Calculated properties

SiH$_{3}$Cl adsorbed on the clean, buckled-dimer Si(100)-p(2×2) surface, coverage 0.85 per nm², reacted: split into SiH3 (on Si) and Cl (on Si), 1 Si-Cl bond opened | HSE06-D3//r²SCAN+rVV10 (remark: the same calculation in r2SCAN+rVV10 missed its lab check; other products may be lower) | adsorption energy with surface reaction, referenced to the gas-phase molecule (exothermic negative): -2.44 eV
pristine W(110), reaction [C5H14NSi]* + Zr(NMe2)4 → NMe2* + [C5H14NSi]Zr(NMe2)3* (Zr(NMe2)4 = tetrakis(dimethylamido)zirconium) at a full inhibitor layer of (dimethylamino)trimethylsilane (bound by SiMe3(NMe2) → SiC5H14N* + ½ H2; 2.0 per nm²), 1.48 nm² periodic slab, gas held at 10 Pa | transition-state theory on optB88-vdW//r²SCAN+rVV10 (remark: not checked against measurements; the product can fall back, so it assumes a further step that takes 1 s; with estimated vibrations) | base-10 logarithm of the per-site net rate in s⁻¹ at 150 °C, assuming no competing reactions: -22.8 | base-10 logarithm of the per-site net rate in s⁻¹ at 250 °C, assuming no competing reactions: -20.0 | base-10 logarithm of the per-site net rate in s⁻¹ at 350 °C, assuming no competing reactions: -19.6
4H-SiC (space group P63mc), interstitial N next to interstitial O, 4H polytype, charge -1, on the C site with 4 Si at 1.88 to 1.90 Å | DFT (r2SCAN) | q$_{Bader}$(Si) averaged over 2 atoms 2.8 Å from the defect center: 2.75 e | q$_{Bader}$(C) averaged over 3 atoms 3.0 Å from the defect center: -2.71 e | q$_{Bader}$(C) averaged over 2 atoms 3.6 Å from the defect center: -2.73 e
Ta(HCl)NCl$_{4}$/ε-TaN(10$\bar{1}$1) (N-terminated surface) | RPBE//rev-vdW-DF2 (remark: the same calculation in rev-vdW-DF2 missed its lab check; some starts fell apart, so it may be short-lived) | formation energy relative to Ta(s), HCl(g), NH$_{3}$(g) and H$_{2}$(g): -5.34 eV
the aqueous cleavage of the Si-H bond of SiH(SiH3)2-H (a cluster model of silicon) by HF2⁻, 2 further explicit waters, etchant at 1 mol/L, associative path | ωB97M-V/C-PCM//B3LYP-D4 (remark: this method missed its lab check) | Gibbs energy of activation at 25 °C taken as the largest increase from the reactants or any preceding minimum: 78.3 kJ/mol | log10 of the reaction rate per bond in 1/s from the Eyring equation at 25 °C with 1 M etchant: -0.9
the gas-phase dissociation MoCp(OMe)2 → Mo(OMe)2 + Cp | B2GP-PLYP-D3(BJ)//ωB97X-D3(BJ) (remark: not checked against measurements; a ground state's spin is unsure) | bond strength (BDE, 0 K): 3.72 eV
reaction Pt(CH3)3(Cp)* → Pt(CH3)2(Cp)* + CH3* on Si-terminated PtSi(011) (axes b < a < c) | optB88-vdW//rev-vdW-DF2 (remark: the same calculation in rev-vdW-DF2 missed its lab check) | activation energy (E$_{a}$) relative to the adsorbed reactant state: 0.36 eV | transition-state energy relative to the gas-phase reactant: -0.55 eV
gas-phase reaction GeMe3(StBu) → GeMe3(SH) + Me2C=CH2 | CCSD(T)//PBE0-D3(BJ) (remark: not checked against measurements) | ΔH^‡(298 K), single step: 245.8 kJ/mol
amorphous phase of In-Ga-Zn-O with 3:1:1 cation stoichiometry, O atom (neighbours Ga at 1.81 Å (which has 4 O), In at 2.07 Å (5 O), In at 2.14 Å (6 O)), defect-free quenched configuration #2, spectral broadening 1 eV, measured ZnO peak used as the energy calibration standard | LAK with a full core hole on r²SCAN geometries (remark: such values missed their lab check; a learned potential made the glass) | leading-edge position of the O K-edge XAS at σ$_{abs}$ = 0.25 Mb: 532.05 eV | center of gravity of the O K-edge absorption from 528 to 548 eV: 538.55 eV | energy position of peak 1 of 2 in the O K-edge X-ray absorption near-edge structure: 534.1 eV | position of the 2nd of 2 oxygen K-edge absorption peaks: 536.4 eV
Si on Ti's site in amorphous TiSi, mean over sites | PBEsol on r²SCAN geometries (remark: not checked against measurements; a learned potential made the glass) | E$_{sub}$ with μ_Si and μ_Ti set to the bulk elements: 1.36 eV
corundum (Al$_{2}$O$_{3}$), H in an interstitial position paired with C on the Al site ($\mathrm{H_{i}}$–$\mathrm{C_{Al}}$), charge +1, spin 1/2, about C1 symmetry, nucleus: O with 1 C at 1.38 Å and 3 Al at 1.97 to 2.17 Å, 1.38 Å from the atom with the most spin | hybrid DFT (HSE06) (remark: this charge is never the stable one) | net p-electron spin within the atom's projector augmented-wave sphere: 0.045 electrons
bulk solid phase of MgCl$_{2}$ (space group R-3m), etch reaction MgCl2(s) + CO(g) → MgCl2(CO)(g) | RPBE//r²SCAN+rVV10 (remark: only r2SCAN+rVV10 has a lab check's verdict) | net reaction energy per atom removed: 1.21 eV
gas-phase DEA reaction BiF$_{2}$ + e⁻ → BiF + F⁻ | r²SCAN-D4//ωB97X-D3(BJ) (remark: not checked against measurements) | E$_{th}$ (thermochemical, 0 K): 0.56 eV
gas-phase reaction MoOCl4 + Si(NH2)(OSiH3)3 → MoO(NHSi(OSiH3)3)Cl3 + HCl, second reactant: a molecular model of an amino group on oxide; surface modeled: silicon oxynitride | transition-state theory with Eckart tunneling on r²SCAN-D4//ωB97X-D3(BJ) (remark: not checked against measurements) | decadic logarithm of the reaction rate constant in cm³ per molecule per second at 100 °C in the high-pressure limit: -19.7 | decadic logarithm of the reaction rate constant in cm³ per molecule per second at 200 °C in the high-pressure limit: -19.1 | decadic logarithm of the reaction rate constant in cm³ per molecule per second at 300 °C in the high-pressure limit: -18.8 | decadic logarithm of the reaction rate constant in cm³ per molecule per second at 400 °C in the high-pressure limit: -18.5
gaseous tris(ethylcyclopentadienyl)yttrium (Y(EtCp)3), C atom (bonded to 3 H and C; one of 3 alike), isolated gas-phase molecule | RPBE ΔSCF on r²SCAN+rVV10 geometries (remark: its lab check passed, but lacked some of these elements) | C 1s photoelectron peak position on a vacuum-referenced binding-energy scale calibrated with one experimental line: 290.31 eV | C 1s XPS peak shift in binding energy, referenced to C with 4 bonded H neighbours in CH$_{4}$ vapour: -0.53 eV
Ta(CH$_{3}$)$_{3}$Cl$_{2}$* → Ta(CH$_{3}$)$_{3}$Cl* + Cl* on the Si-terminated TaSi$_{2}$(10$\bar{1}$2) surface | harmonic transition-state theory on RPBE//rev-vdW-DF2 | log₁₀(k_−1/s⁻¹), reverse step, per site with θ = 1 for each reacting adsorbate, T = 300 °C: 3.5 | log10 of the reactive sticking probability at 300 °C: -18.9
gaseous CF3CH=CHF, name: (E)-1,3,3,3-tetrafluoropropene | B2GP-PLYP-D3(BJ)//ωB97X-D3(BJ) (remark: not checked against measurements; the ion is at best metastable) | anion vertical electron detachment energy (VEDE): 0.93 eV
HF attack on a Si(OSiH$_{3}$)F$_{2}$-OSiH$_{3}$ cluster representing SiO$_{2}$ with Si–O bond rupture in aqueous medium, 1 M etchant, 2 more waters treated explicitly, associative channel | PBE0-D3(BJ)/SMD//B3LYP-D4 (remark: this method missed its lab check; the change with temperature is unreliable; rough, as its top isn't a saddle) | log10 of the reaction rate per bond in 1/s from the Eyring equation at 80 °C with 1 M etchant: 4.3
rhombohedral perovskite LaAlO$_{3}$, Mg on the Al site (MgAl), lowest-energy structure taken separately for each charge | DD-r²SCAN (remark: rough, as the host's stress is far from linear; the supercell may bias an open shell's anisotropy; not checked against measurements) | lowest eigenvalue of the elastic dipole tensor in charge state 0 (positive for lattice expansion): 3.0 eV | intermediate principal elastic dipole component, charge 0 (sign convention: positive = expansive): 12.9 eV | P$_{1}$ in the 0 charge state (elastic dipole principal values ordered P$_{1}$ ≥ P$_{2}$ ≥ P$_{3}$, positive for dilatation of the crystal): 13.8 eV
gas-phase reaction HfCl4 + HOSiH2OSiH2OH → Hf(OSiH2OSiH2OH)Cl3 + HCl, second reactant: a molecular model of a pair of neighbouring silanols; surface modeled: silica | ωB97M-V//ωB97X-D3(BJ) (remark: another of the model's groups binds in the highest saddle, which may lie too low) | ratio of the Eckart tunneling-corrected to the uncorrected rate constant for the highest TS at 100 °C: 1 | ratio of the Eckart tunneling-corrected to the uncorrected rate constant for the highest TS at 200 °C: 1 | ratio of the Eckart tunneling-corrected to the uncorrected rate constant for the highest TS at 300 °C: 1 | ratio of the Eckart tunneling-corrected to the uncorrected rate constant for the highest TS at 400 °C: 1
gas-phase reaction Al(NEtMe)3 + H2S → Al(NEtMe)2(SH) + HNEtMe | transition-state theory on ωB97M(2)//PBE0-D3(BJ) (remark: not checked against measurements; the reactants first form a complex; the barrier from the reactants' complex may be much higher) | log10(k′/s⁻¹), with k′ the pseudo-first-order rate constant at 100 Pa co-reactant and 200 °C: 2.7 | log10(k′/s⁻¹), with k′ the pseudo-first-order rate constant at 100 Pa co-reactant and 300 °C: 2.6 | log10(k′/s⁻¹), with k′ the pseudo-first-order rate constant at 100 Pa co-reactant and 400 °C: 2.5
Cu adatom on free-standing O-doped 1H-MoTe$_{2}$ monolayer (one upper-face Te replaced by O), initial adsorption site, atom arriving from below | r²SCAN+rVV10 (remark: this method missed its lab check) | h above the central plane of the sheet: -2.80 Å
InAs:Si (F-43m, [Si] = 1.1×10²¹ cm⁻³, 6.25% of the As sublattice), ordered neutral dopants, r2SCAN+rVV10 lattice parameters of the pristine host, spin-orbit coupling neglected | TASK on r²SCAN geometries (remark: the same calculation in HSE06 missed its lab check) | calculated ΔE$_{g}$ (undoped host, same hole density, jellium background): 0.024 eV | shift of the absorption edge to higher energy in the dopant-free host with the same number of holes in jellium: 0.595 eV | m*$_{opt}$ (undoped host + jellium, same hole concentration): 0.490 m_e | unscreened plasma energy of the undoped host at the same hole concentration with a jellium background: 1.77 eV
O interstitial in a stack of monoclinic HfO$_{2}$(010) between two Mo(110) electrodes, 1.4 Å from the outermost atomic plane of the electrode at interface 2, 9.4×10¹³ cm⁻² | hybrid DFT (HSE06) (remark: one site in one model; only its sign was checked against measurements) | electron barrier shift (positive for an increase in effective work function): 0.11 eV